{"compound": "Ta5NbN3", "space_group": "#8", "method": "DFT (PBEsol)", "D_calc [g/cm^3]": 14.61, "nearest-neighbor distance averaged over all atoms [angstrom]": 2.138, "lattice constant a [angstrom]": 5.256, "unit-cell edge length b [angstrom]": 9.132, "cell parameter along the c axis [angstrom]": 4.923, "angle β between the conventional lattice vectors a and c [degrees]": 90.01}